compound  system  theory  remark  result
corundum (aluminum(III) oxide)  substitutional carbon on the oxygen site neighboring substitutional chlorine on the oxygen site, charge 0, spin 1/2, about C1 symmetry, nucleus: Al with 5 O at 1.89 to 2.06 Å and 1 C at 1.91 Å, 1.91 Å from the atom with the most spin  PBEsol on HSE06 geometries  -  ²⁷Al quadrupolar coupling constant -13.3 MHz; spin density integrated over the atom's Voronoi cell 0.016 electrons
wurtzite aluminium nitride  substitutional carbon on the nitrogen site neighboring substitutional carbon on the nitrogen site, charge +3, spin 1/2, about Cs symmetry, nucleus: Al with 3 N at 1.81 to 2.19 Å, 2 C at 1.93 to 2.24 Å and 2 Al at 2.61 Å, 2.24 Å from the atom with the most spin  r²SCAN on HSE06 geometries  the sign means little, as η is near 1  ²⁷Al quadrupolar coupling constant -19.1 MHz